When the sodium indium gallium bromide NaIn₂GaBr₄ (P2/m) is calculated with r²SCAN, the computed band gap Eg is 1.5 eV.
We ran PET-OMAD-S (machine-learned potential) on BaPtInSn₂ intermetallic (Imm2) (+0.8% biaxial strain parallel to (001)) and found that its E_strain is 0.724 meV/atom and its average in-plane stress (tensile positive) is 0.558 GPa.
We ran r²SCAN on CoSn2 (I4/mcm) (-3% uniaxial strain along [110]) and found that its lowest q = 0 optical phonon frequency ν_opt (minus sign if imaginary) is 98.11 cm⁻¹.
When Mg2CdZnTe4 (Pmm2) is calculated with GW (G₀W₀@HSE06), the computed band gap Eg is 2.9 eV.
As measured, CdGeP2 (I-42d) has a formation enthalpy of -97.2 kJ/mol, or -0.252 eV/atom. When chalcopyrite CdGeP2 (I-42d) is calculated with RPA@r²SCAN, the formation enthalpy is -0.1 eV atom⁻¹.
We ran HSE06 on Au₆Cu intermetallic (P4/mmm) and found that its formation enthalpy is 0.1 eV atom⁻¹.
When Mo3S2Se4 (P-3m1) is calculated with LAK (remark: doubtful: it includes the strain energy of another functional's geometry), the formation enthalpy is -0.5 eV atom⁻¹.
When Ga₃BNAs₃ (Amm2) is calculated with PBEsol, the elastic Debye temperature θD is 426.7 K.